Calculated properties

r²SCAN run on hexagonal BaNi₃Si₂ (P6₃/mmc) finished: unscreened plasma energy of free electrons = 4.81 eV, least unscreened plasma energy over polarisations = 1.56 eV, lowest plasmon = 12.23 eV, plasmonic quality −ε1/ε2 at 633 nm = 0.22, sunlight absorbed by an opaque piece = 42 %, daylight through a 10 nm film = 42 %
r²SCAN run on Y2NiRh2Si3 (Amm2) finished: unscreened plasma energy of free electrons = 3.97 eV, least unscreened plasma energy over polarisations = 3.41 eV, lowest plasmon = 16.67 eV, plasmonic quality −ε1/ε2 at 633 nm = 0.14, sunlight absorbed by an opaque piece = 44 %, daylight through a 10 nm film = 34 %
r²SCAN run on YPdAg2 (Cmcm) finished: unscreened plasma energy of free electrons = 4.30 eV, least unscreened plasma energy over polarisations = 3.01 eV, lowest plasmon = 7.85 eV, plasmonic quality −ε1/ε2 at 633 nm = 0.53, sunlight absorbed by an opaque piece = 38 %, daylight through a 10 nm film = 35 %
r²SCAN run on Sr4CuGa3 (Pmm2) finished: unscreened plasma energy of free electrons = 2.77 eV, least unscreened plasma energy over polarisations = 1.58 eV, lowest plasmon = 10.50 eV, plasmonic quality −ε1/ε2 at 633 nm = 0.37, sunlight absorbed by an opaque piece = 46 %, daylight through a 10 nm film = 44 %
r2SCAN+rVV10 run on monoclinic CdBi₂ (C2/m) finished: unscreened plasma energy of free electrons = 5.83 eV, least unscreened plasma energy over polarisations = 4.95 eV, lowest plasmon = 12.64 eV, plasmonic quality −ε1/ε2 at 633 nm = 0.98, sunlight absorbed by an opaque piece = 22 %, daylight through a 10 nm film = 16 %
r²SCAN run on trigonal LaYAu₂Si₂ (P3̄m1) finished: unscreened plasma energy of free electrons = 2.88 eV, least unscreened plasma energy over polarisations = 1.75 eV, lowest plasmon = 13.73 eV, plasmonic quality −ε1/ε2 at 633 nm = 0.21, sunlight absorbed by an opaque piece = 49 %, daylight through a 10 nm film = 39 %
r2SCAN+rVV10 run on monoclinic LaSb₃ (C2/m) finished: unscreened plasma energy of free electrons = 4.11 eV, least unscreened plasma energy over polarisations = 1.81 eV, lowest plasmon = 14.37 eV, sunlight absorbed by an opaque piece = 43 %, daylight through a 10 nm film = 19 %, width of hyperbolic range = 0.00 eV
r²SCAN run on Sc3Pt3Zn (Cmcm) finished: unscreened plasma energy of free electrons = 3.48 eV, least unscreened plasma energy over polarisations = 2.04 eV, lowest plasmon = 12.43 eV, plasmonic quality −ε1/ε2 at 633 nm = 0.29, sunlight absorbed by an opaque piece = 41 %, daylight through a 10 nm film = 33 %